Computed values

| Formula | Space group | System | Method | Remark | Result |
|---|---|---|---|---|---|
| uncoated wurtzite-phase ZnO (10-10) | - | ordered monolayer of the thiol C6H6S (R-SH → RS* + H*, R = phenyl, H* on a surface anion), molecular coverage 2.98 nm⁻², 1 per periodic cell | rev-vdW-DF2 | not checked against measurements | monolayer formation energy per molecule from the uncoated substrate and the vapor (negative values favorable) -2.27 eV; reaction energy per unit area relative to the uncoated surface and gas-phase molecules (negative = favorable) -6.8 eV/nm² |
| solid Fe(C5H3BrI)(C5H5) (C5H3BrI has SMILES Brc1c[cH-]cc1I) | - | P212121 molecular crystal, primitive cell of 4 formula units | rev-vdW-DF2 | this method missed its lab check on differences between like compounds; probably too high, as the crystal has no thermal expansion or disorder | sublimation entropy ΔS_sub at 298 K and 1 bar 207 J/(mol K) |
| bixbyite In2O3 | Ia-3 | Ti on In's site next to interstitial O, charge -1, on the In site with 6 O at 2.13 to 2.23 Å, atom: O with 1 Ti at 1.81 Å and 2 In at 2.14 to 2.22 Å, part of the defect | HSE06 ΔSCF on r²SCAN geometries | such values missed their lab check | binding-energy shift of the O 1s photoemission peak from its position in the defect-free material -1.15 eV |
| rutile SnO2 | P42/mnm, tetragonal | Tc substituting for Sn, charge +1, spin 1, about C2h symmetry, nucleus: O with 1 Tc at 1.99 Å and 2 Sn at 2.09 to 2.10 Å, 1.99 Å from the atom with the most spin, mean of 2 alike | DD-PBE0 on HSE06 geometries | - | ¹⁷O Fermi contact term -1.89 MHz; anisotropic ¹⁷O hyperfine coupling constant b (A∥ = a + 2b) -4.49 MHz; e²qQ/h for ¹⁷O 5.89 MHz; ∫(ρ↑ − ρ↓) dV over the atom's Voronoi cell 0.085 electrons |
| zinc-blende CdTe | F-43m | Pd on Cd's site, net spin 2 μB at charge 0 and 1 μB at charge -1 | DD-r²SCAN | - | mass-weighted structural difference ΔQ = (Σ mi ΔR_i²)^½ between charge states 0 and -1 5.49 amu^½ Å; maximum atomic displacement between charge states 0 and -1 0.18 angstrom |
| α-quartz SiO2(0001) with a geminal silanol density of 9.7 nm⁻² | - | C atom (in C6H20AlN3; bonded to 3 H and N; C-N 1.48 Å; one of 5 alike) of reacted Al(NMe2)3 (turned into C6H20AlN3 (with H2 from the slab, on O)), at a coverage of 0.70/nm² | r²SCAN ΔSCF on r²SCAN+rVV10 geometries | its lab check passed, but had no case like this; other products may be lower | C 1s core-level binding energy (CLBE, from the surface's pre-adsorption vacuum level, aligned to one measured peak) 292.26 eV |
| Co/Zr(0001) (single adatom) | - | - | DFT (PBEsol) | the adatom is metastable, as it's lower once it enters or rearranges the surface; functionals disagree on its spin | minimum adatom–Zr distance in the ground-state adsorption geometry 2.41 angstrom; vertical adatom height in the most favourable adsorption site, referenced to the clean surface's outermost atom 1.58 angstrom; abs(μ_spin) on the adatom (Hirshfeld, lowest site) 0.00 Bohr magnetons |
| AlN | - | defect pair of Si substituting for Al and Be substituting for Al, charge +1, spin 1/2, about Cs symmetry, nucleus: N with 4 Al at 1.89 Å, 2.89 Å from the atom with the most spin | DD-PBE0 on HSE06 geometries | - | ¹⁴N isotropic hyperfine coupling constant 3.54 MHz; axial part b of the ¹⁴N hyperfine interaction (A∥ = a_iso + 2b) 2.58 MHz; e²Qq/h (¹⁴N) 0.20 MHz; ∫(ρ↑ − ρ↓) dV over the atom's Voronoi cell 0.044 electrons |